Calculated properties

## AsBiLi6 [P-6m2, hexagonal]
HSE results
calculated band gap: 0.71 eV

## AuPd2Te6 [P-31m, trigonal]
GGA-PBEsol results
bulk modulus: 72 GPa